r²SCAN ΔSCF on r²SCAN+rVV10 geometries run on hydroxylated cubic bixbyite In2O3(111) (3.4 bridging OH/nm²), Cl atom (bonded to 2 In of the surface) of reacted SiMe3Cl (split into C3H9Si (on O) and Cl (on In)), surface concentration Γ = 0.56 nm⁻² (remark: its lab check passed, but had no case like this; other products may be lower) finished: BE(Cl 2p3/2) relative to E_vac of the surface prior to adsorption (single-line experimental calibration) = 202.36 eV
PBE0-D3(BJ) on r²SCAN+rVV10 geometries run on glassy GeSe, reaction Ge-Se + H2O → Ge-OH + H-Se of one molecule with one Ge-Se bond, one Ge–Se–Ge linkage of 94° picked for low TS energy, reacting bond 2.43 Å, with 2 Se and 2 Ge on the attacked Ge and 2 Ge on the leaving Se (remark: a learned potential made the glass; the highest of 2 saddles) finished: calculated zone-centre energy gap of the cell at the reaction's saddle point = 1.79 eV
DFT-r2SCAN run on θ-aluminium oxide [C2/m], hafnium-nitrogen pair (Hf_Al–N_O), ground-state structure at each charge state q (remark: not checked against measurements) finished: relaxation volume in charge state -2 with the Fermi level at the valence band maximum = 16.6 Å^3, ΔV_rel (q = -2, E_F = E_C) = 2.2 Å^3, strain derivative of the defect formation energy, dE_f/dε, for biaxial tension in the (001) plane, q = -2, E_F at the VBM = -364 meV/%, slope of defect formation energy vs. tensile strain, uniaxial stress along [100], charge -2, Fermi level at the valence band edge = -134 meV/%
RPBE on r²SCAN geometries run on IrSi [Pnma], dissolved Cu, rich limits set by the pure elements or spontaneous vacancies, ignoring other compounds (remark: not checked against measurements) finished: Ir-rich equilibrium activation enthalpy of interstitial diffusion, with its most stable site as the zero of energy = 1.89 eV, Si-rich equilibrium activation enthalpy of interstitial diffusion, with its most stable site as the zero of energy = 3.22 eV
PBEsol ΔSCF on r²SCAN geometries run on C-type yttrium(III) oxide, silicon-vacancy pair (Si_Y–Vac_O), charge +1, on the Y site with 6 O at 2.25 to 2.33 Å, atom: Y with 5 O at 2.20 to 2.29 Å, 2.4 Å from the defect (remark: such values missed their lab check, which had only other elements) finished: Y 3d core-level shift relative to the same site in the perfect crystal = 0.34 eV, Y 3d core-level binding energy shift relative to the average over Y sites in the perfect crystal = 0.31 eV
ωB97M-V/C-PCM//B3LYP-D4 run on aqueous-phase Si–N bond cleavage by H2O in the silicon nitride model cluster SiF3-N(SiH3)2, +4 explicit H2O, pure H2O, associative, not the lowest path found (remark: this method missed its lab check; ωB97M-V's Si-N barriers are far below those from measured etch rates) finished: Gibbs free energy barrier at 25 °C (largest rise from the reactants or any preceding minimum) = 42.0 kJ mol⁻¹
PBEsol on r²SCAN geometries run on Re (rhenium) [P63/mmc], W on Re's site at the I2 stacking fault on (0001) (remark: not checked against measurements) finished: segregation energy at the site closest to the fault plane (negative = bound) = -0.218 eV
DFT-PBEsol run on W [Im-3m], step along [-111] on the (211) surface, unreconstructed, one layer high, from the vicinal (523) surface with terraces 11.2 Å wide (remark: rough, as it depends on the slab's thickness; such dipoles came out smaller than the few measured ones) finished: step-induced dipole moment μ per edge repeat (μ > 0 lowers the work function) = -0.034 D
transition-state theory with Eckart tunneling on PW6B95-D3(BJ)//ωB97X-D3(BJ) run on Ta(CH3)3Cl2 + GeH3 → Ta(CH3)3Cl + GeH3Cl (abstraction, gas phase) (remark: not checked against measurements; a structure keeps a stray imaginary mode; strong spin-orbit coupling is left out) finished: log10 of the high-pressure-limit rate constant (cm³ molecule⁻¹ s⁻¹) at 100 °C = -17.0, log10 of the high-pressure-limit rate constant (cm³ molecule⁻¹ s⁻¹) at 200 °C = -16.3, log10 of the high-pressure-limit rate constant (cm³ molecule⁻¹ s⁻¹) at 300 °C = -15.8, log10 of the high-pressure-limit rate constant (cm³ molecule⁻¹ s⁻¹) at 400 °C = -15.4
ωB97M-V/SMD//B3LYP-D4 run on the aqueous cleavage of the Si-Ge bond of SiH2(OH)-GeH3 (a cluster model of SiGe) by HF with H3O⁺, 3 further explicit waters, etchant at 1 mol/L, its parts already together, an alternative to the lowest path found, associative path (remark: this method missed its lab check; ωB97M-V's barriers for Ge and SiGe are far above those from measured etch rates) finished: Gibbs free energy barrier at 25 °C (largest rise from the reactants or any preceding minimum) = 93.0 kJ mol⁻¹
DFT-PBEsol run on interstitial C at the Σ9 (221)[1-10] symmetric tilt grain boundary in fluorite CoSi2, 0.79 solute atoms per nm² (remark: not checked against measurements) finished: ΔE_seg, most stable site, referenced to the like site in bulk CoSi2 (negative for binding) = -0.33 eV
DFT-r2SCAN run on wurtzite GaN [P63mc], Ca on Ga's site next to P on N's site, net spin 0 μB at charge +1 and 1 μB at charge 0, in a metastable form at charge +1 (remark: it has rearranged away from the named sites; one vibration describes it poorly; from an extrapolated curve; such barriers missed their lab check, and real ones can be far lower) finished: classical electron-capture energy barrier from the crossing of the configuration-coordinate curves, initial charge +1 = 0.15 eV, classical thermal barrier for hole capture from the 1D configuration-coordinate model, starting charge state 0 = 0.82 eV
PBE0-D3(BJ)/SMD//B3LYP-D4 run on the aqueous cleavage of the Si-O bond of Si(OH)3-OB(OH)2 (a cluster model of borosilicate glass) by OH⁻ with N(CH3)4⁺, 3 further explicit waters, etchant at 1 mol/L, its parts already together, associative path (remark: this method missed its lab check) finished: ΔG_RC relative to isolated reactants (T = 25 °C) = -34.8 kJ mol⁻¹, Gibbs energy change at 25 °C on going from the separated reactants to transition state 1 (Si-O formation accompanied by 2 H transfers) = 24.6 kJ mol⁻¹, ΔG of the adduct intermediate with respect to the separate reactants at 25 °C = -4.8 kJ mol⁻¹, relative free energy of TS2 at 25 °C (Si-O cleavage, separated reactants taken as zero) = 13.0 kJ mol⁻¹, Gibbs free energy of the product complex relative to the separated reactants at 25 °C = -36.1 kJ mol⁻¹
r²SCAN on HSE06 geometries run on 2H-aluminum nitride, magnesium-vacancy pair (Mg_Al–Vac_Al), charge 0, spin 1, about Cs symmetry, nucleus: Al with 4 N at 1.83 to 1.89 Å, 1.89 Å from the atom with the most spin, mean of 2 alike (remark: the ground state is unsure; may be spin-contaminated) finished: ²⁷Al quadrupolar coupling constant = 4.45 MHz, integrated spin magnetization in the atom's Voronoi volume = -0.002 electrons
PBEsol at r²SCAN's lattice run on 4H-silicon carbide, boron-oxygen pair (B_Si–O_C), 4H host, defect with charge +1 and Cs point-group symmetry finished: average distance between the defect B atom and 3 neighboring C atoms = 1.629 Å, average distance between the defect O atom and 3 neighboring Si atoms = 1.852 Å
DFT-PBEsol run on ZrSiO4 (zirconium orthosilicate) [I41/amd], nitrogen at an interstitial site (N_i), in the lowest-energy configuration along its migration path (remark: a rival form or path lies close; not checked against measurements) finished: relaxation volume in charge state -3 with the Fermi level at the valence band maximum = 5.7 Å^3, ΔV_rel (q = -3, E_F = E_C) = -6.7 Å^3
RPBE//rev-vdW-DF2 run on elementary step Ru(C2H4)F4* → RuF4* + C2H4* on RuAl(110) with mixed Al/Ru termination (remark: this method puts whole depositions too far uphill) finished: Δ_rE for separately adsorbed species = -0.33 eV
DFT-r2SCAN run on amorphous ternary oxide containing indium and gallium in a mole ratio of 1 to 2, O atom (bonded to 2 In and 1 Ga; 3.27 Å from the defect) at an O vacancy (charge 0; the missing O was bonded to 1 In and 2 Ga; nearest metals Ga at 1.7 Å, In at 1.8 Å, Ga at 2.4 Å, Ga at 3.4 Å and Ga at 3.4 Å) (remark: such values missed their lab check; a learned potential made the glass; it may ionize in a larger cell) finished: ¹⁷O quadrupole coupling constant (C_Q) = 4.73 MHz, electric field gradient asymmetry parameter = 0.56
DFT-HSE06 run on layered La-doped Pca2₁ HfO2, La on 6.25% of cation sites filling adjacent cation planes ⊥ b in turn, with compensating vacancies on 1.56% of O sites, Hf30La2O63 periodic cell, no epitaxial constraint, relaxed lattice (remark: not checked against measurements) finished: mean high-frequency relative permittivity = 4.39
r²SCAN+rVV10 run on amorphous HfO2 surface with 6.7 OH groups per nm², band of the antisymmetric Hf-O stretch of OH bonded to two Hf (one mode per cell) at the reacting site before the step O-H* + O-HfCl3* → (O)2HfCl2* + HCl (earlier: HfCl4 binds at O-H and loses Cl as HCl), slab model with a cell area of 1.2 nm² (remark: such values missed their lab check in r2SCAN+rVV10; one small patch, and a learned potential made the glass) finished: band position (harmonic approximation) = 515 cm⁻¹
DFT-r2SCAN run on MoSi2 (molybdenum disilicide) [I4/mmm], cleavage through a sheet of Re on Mo sites in the (001) plane, C11b-type structure, Re coverage 2.44 nm⁻² (1 per 4 in-plane primitive cells), neutral supercell, cut across a 1.33 Å interplanar gap, both faces Si-terminated (remark: not checked against measurements) finished: segregation energy per Re atom from the bulk to the relaxed fracture surface (negative for an embrittler) = -0.15 eV, change in relaxed work of separation ΔW_sep/W_sep,0 relative to the pure crystal = -1.2 %, relaxed work of separation W_sep (both surfaces combined) = 4.87 J/m2
DFT-HSE06 run on tausonite (strontium titanium oxide), substitutional rhodium impurity at the titanium site (Rh_Ti) finished: zero-phonon line for electron capture in charge state 0 = 2.14 eV, Franck–Condon relaxation energy on electron trapping by the 0 charge state = 0.85 eV, mean energy of the phonons coupled to electron capture by a center of charge 0 = 88 meV, Huang–Rhys factor (lower bound) for electron capture in the 0 charge state = 9.8, configuration-coordinate crossing-point barrier for electron capture by the 0 charge state = 0.48 eV, luminescence band maximum for radiative capture of an electron by the defect with charge 0 = 1.29 eV
r²SCAN-D4/SMD//B3LYP-D4 run on aqueous cleavage of the Si-O bond of SiF3-OAl(OH)3⁻ (a cluster model of a silicate of Al) by acid hydrolysis with H3O⁺, 3 additional explicit H₂O, etchant at 1 mol L⁻¹, associative reaction path (remark: this method missed its lab check; the change with temperature is unreliable; the metal has fewer neighbors than in many solids, so may react far more easily than its film; the metal may hold too few waters; forms with a further bridge, which can be much lower, were left out) finished: log10(k_Eyring/s⁻¹) per bond at 80 °C with 1 mol/L etchant = 6.4, log10(k_Eyring/s⁻¹) per bond at 160 °C with 1 mol/L etchant = 7.0
DD-RSH-CAM run on 2H-MoSe2 [P63/mmc], Pt on Mo's site (remark: spin-orbit coupling matters here, and is left out; less sure for a partly filled d or f shell; a charge may not be stable) finished: transition level ε(1-/2-) measured from the VBM = 1.18 eV, transition level ε(1-/2-) measured down from the CBM = 0.20 eV
HSE06-D3(BJ)//r²SCAN+rVV10 run on clean Si(111)-(2×2) adatom–rest-atom surface, etch step NF3(g) → F (on 1 Si) + NF2 (on 1 Si) (NF3 breaking its N-F bond), in-plane supercell area: 1.54 nm2 (remark: not checked against measurements) finished: intrinsic activation energy (relative to the adsorbed reactant) = 0.53 eV, energy of the transition state relative to the isolated reactants = 0.37 eV, E_b,rev = 5.33 eV, overall activation energy, taken as the largest climb from any state to a later one = 0.53 eV
r²SCAN molecular dynamics run on GaSb (gallium antimonide) [F-43m], recoiling Sb atom, E_PKA = 14.3 eV, one run, T = 0 K, 144 atoms, CN = 4 (Ga), initial velocity along [-0.2 -1 -0.57], 29° off the PKA→bonded neighbor vector, impact parameter b = 1.3 Å to Ga 2.3 Å ahead finished: number of gallium vacancies remaining = 1, number of antimony vacancies remaining = 0.00, final N_int + N_off-site + N_antisite = 1, number of atoms relocated to another lattice site of their own species = 0.00, final PKA displacement = 0.3 Å
optB88-vdW on rev-vdW-DF2 geometries run on adsorbate-free monoclinic WO3(001) surface, ordered monolayer of the phosphonic acid C11H23O3P (R-PO(OH)2 → RPO3H* + H*, R = undec-10-enyl, H* on a surface anion), surface density 1.84 molecules per nm², 1 in each cell (remark: this kind of calculation missed its lab check; such changes were mostly too negative; protons moved, so the layer isn't quite the equation's product) finished: work function change upon coating (vacuum level shift, no band bending) = -1.00 eV
TASK run on Si dangling bond (backed by two Si and one O) with added S near the interface of SiO2 on Si0.75Ge0.25(001) strained to Si, 0.8 Å deep in Si0.75Ge0.25, measured from interface 2 (remark: one site in one model; a lower structure may be missing; the passivant also bonds to other atoms; the same calculation in HSE06 missed its lab check) finished: thermodynamic charge-state transition energy (+1/-1) from the valence band top of Si0.75Ge0.25 = 0.24 eV
binary-encounter-Bethe (BEB) theory on G0W0 levels//ωB97X-D3(BJ) run on gaseous V(NH2)4, name: tetraamidovanadium (remark: not checked against measurements) finished: maximum total electron-impact ionization cross section = 16.5 Å², electron energy at which the ionization cross section peaks = 76 eV
LAK on r²SCAN geometries run on amorphous indium gallium zinc oxide with an atomic ratio of In:Ga:Zn = 5:1:3, Zn atom (bonded to 4 O; 3.77 Å from the defect) at interstitial H (charge -1; as H on metal; nearest metals In at 2.0 Å, In at 2.0 Å, Zn at 2.6 Å, Zn at 3.0 Å and Ga at 3.2 Å) (remark: such values missed their lab check; a learned potential made the glass; usually not the lowest form at this charge) finished: electric quadrupole interaction constant C_Q(⁶⁷Zn) = -14.9 MHz
rev-vdW-DF2 run on uncovered (0001) face of ruthenium, band of the bend of CH bonded to two C and O (2 modes per cell) at the reacting site after the step AlMe2(OiPr) → AlMe(OiPr)* + Me*, slab model with a cell area of 1.0 nm² (remark: such values missed their lab check in r2SCAN+rVV10; the product may have lower forms) finished: harmonic freq. (intensity-weighted avg.) = 1302 cm⁻¹
DFT-r2SCAN run on amorphous indium gallium zinc oxide with an atomic ratio of In:Ga:Zn = 2:3:1, Zn atom (bonded to 4 O; 3.94 Å from the defect) at an O vacancy holding one H (charge +1; as H on metal; the missing O was bonded to 3 In and 1 Ga; nearest metals In at 2.3 Å, In at 2.4 Å, Ga at 2.4 Å, In at 2.5 Å and Ga at 2.8 Å) (remark: such values missed their lab check; a learned potential made the glass) finished: electric quadrupole interaction constant C_Q(⁶⁷Zn) = 22.0 MHz, electric field gradient asymmetry parameter = 0.50